DFT results

| compound | symmetry | system | functional | remark | result |
|---|---|---|---|---|---|
| MgMo5Se8 | F-43m, No. 216 | - | PBEsol | - | bulk modulus B0 111 GPa |
| ordered Ag4Al1.5Ga1.5 | Pm, No. 6 | 29% unlike-species pairs, Pm ordering | HSE06 | doubtful: it includes the strain energy of another functional's geometry | E_form -0.02 eV/atom |
| Fe2CoPt3 | Cmmm, No. 65 | under 5 GPa | PET-OMat-S (machine-learned potential) | - | V/N 12.8 Å³/atom |
| Cd3Zn5S4Se4 | P3m1, No. 156 | - | Stillinger-Weber (force field) | without LO-TO splitting | highest phonon wavenumber at q = 0 (without LO–TO splitting) 444 cm^-1 |